First-principles data

alpha-quartz SiO2, complex of a substitutional Sn impurity at the Si site and a substitutional B impurity at the Si site (Sn_Si–B_Si), charge 0, spin 1/2, about C1 symmetry, nucleus: Sn with 4 O at 1.90 to 1.97 Å, part of the defect, 1.97 Å from the atom with the most spin; PBEsol on HSE06 geometries (remark: the isotropic part lacks core polarization); isotropic ¹¹⁹Sn hyperfine coupling a 218 MHz; axial ¹¹⁹Sn hyperfine coupling b (A∥ = a + 2b) -8.20 MHz
aqueous [CrCl3(OH)(H2O)2]⁻, octahedral, quartet; ωB97M-V/SMD//B3LYP-D4 with no outer waters; lowest Wiberg bond order from Cr to Cl 0.46; highest Wiberg bond order from Cr to Cl 0.55; Wiberg bond order from Cr to hydroxide 0.65; lowest Wiberg bond order from Cr to water 0.22; highest Wiberg bond order from Cr to water 0.25
gas-phase ion-pair formation e⁻ + SnCl(OEt) → Sn(OEt)⁺ + Cl⁻ + e⁻; B2GP-PLYP-D3(BJ)//ωB97X-D3(BJ) (remark: not checked against measurements); thermochemical threshold energy at 0 K 6.93 eV
transition state for the insertion reaction GeH4 + GeH2 → GeH3GeH3 in the gas phase, S = 0 pathway; ωB97X-D3(BJ); magnitude of the imaginary frequency 117 cm-1; Ge-H distance (shorter additional bond between the two reactants) 2.25 Å; Ge-H Mayer bond order (shorter additional bond between the two reactants) 0.15; Ge-H distance (longer additional bond between the two reactants) 2.26 Å; Ge-H Mayer bond order (longer additional bond between the two reactants) 0.14; total Hirshfeld charge on the first reactant's atoms 0.03 e
polar orthorhombic (Pca21) ZrO2 with uncompensated vacancies on 1.56% of the O sites, (111) film at +2% biaxial strain, Zr32O63 cell, single domain, axis 1 the long one and 3 along the polarization as counted from fluorite; DFT-LDA (remark: not checked against measurements); elastic constant C44 80 GPa; elastic constant C55 77 GPa; elastic constant C66 115 GPa
aqueous conversion of [CoF2(OH)(H2O)3] (octahedral, singlet) to [CoF2(OH)(H2O)2] (trigonal bipyramidal, quintet), liquid water as the balancing species; r²SCAN-D4/SMD//B3LYP-D4 with no outer waters (remark: not checked against measurements; a closed shell was kept, though an open one is lower); standard Gibbs energy change at 25 °C -11.1 kJ/mol
reaction Rh(acac)(CO)2* → Rh(CH3C(O)CHC(CH2)O)(CO)2* + H* on Rh(111) precovered with 10.2 H per nm², 1.57 nm² cell, acac: acetylacetonate; rev-vdW-DF2; C-H distance in the transition state (breaking bond) 1.43 Å; magnitude of the transition state's imaginary frequency (rigid slab) 728 cm-1; net Bader charge on the adsorbate in the transition state -0.30 e; zero-point correction to the forward barrier -0.16 eV
a-Zr2Al2O7, reaction Al-O + H2O → Al-OH + H-O of one molecule with one Al-O bond, at one 1.82 Å bond picked as typical, with the attacked Al bonded to 5 O, and the leaving O to 1 Al and 2 Zr at angles of 108° and 136° to the bond, in the product; r²SCAN+rVV10 (remark: a learned potential made the glass; other bonds change too; the attacked bond doesn't fully break); distance from the attacked Al to the leaving O 1.98 Å; distance from the attacked Al to the molecule's O 2.06 Å; distance from the molecule's O to the transferred H 3.52 Å; distance from the leaving O to the transferred H 0.98 Å
gaseous BiBr2⁺, singlet, cation of: bismuth dibromide; ωB97X-D3(BJ); Bi-Br distance (center to ligand) 2.463 Å; Br-Bi-Br angle 99 degrees
α-In2Se3-like monolayer In2S3, at -2% biaxial strain, uniform polarization reversal at fixed lattice, starting with the fourfold metal below and sixfold above, s is the path length over all atoms; r²SCAN+rVV10 (remark: not checked against measurements); electrostatic potential step at s = 5.31 Å (vacuum above minus below) 1.67 V
wz-ZnO with a cation-site Mg concentration of 33.3%, (0001) growth plane, +1% biaxial strain, disorder represented by a single quasi-random Zn32Mg16O48 supercell; DFT (PBEsol) (remark: the same calculation in r2SCAN+rVV10 missed its lab check); optical permittivity perpendicular to c 4.12; optical permittivity along c 4.19
the aqueous equilibrium [Mg(H2O)6]²⁺ + H3SiO4⁻ ⇌ [Mg(H3SiO4)(H2O)5]⁺ + H2O, ligand, in any protonation state: silicate; r²SCAN-D4/SMD//B3LYP-D4 with no outer waters (remark: the same calculation in ωB97M-V/SMD missed its lab check; the method's mean absolute error on like measurements is 8.8 log units); log10 of the binding constant at 25 °C 8.3